First-principles data

r²SCAN shifted to the HSE06 gap run on Ba3Al2ThO8 (P-3m1) finished: energy at which direct absorption first reaches 1 per micrometre = 5.39 eV, computed absorption onset energy minus bandgap = 0.06 eV, energy at which direct absorption first reaches 10 per micrometre = 6.30 eV, direct contribution to the absorption coefficient at 589 nm = 0.00 per μm, theoretical maximum power conversion efficiency of a 0.5 μm thick solar cell from direct absorption = 0.0 %
r²SCAN shifted to the HSE06 gap run on Cs2BaCd2O4 (C2/m, #12) finished: energy at which direct absorption first reaches 1 per micrometre = 3.00 eV, computed absorption onset energy minus bandgap = 0.18 eV, energy at which direct absorption first reaches 10 per micrometre = 4.01 eV, direct contribution to the absorption coefficient at 589 nm = 0.00 per μm, theoretical maximum power conversion efficiency of a 0.5 μm thick solar cell from direct absorption = 4.6 %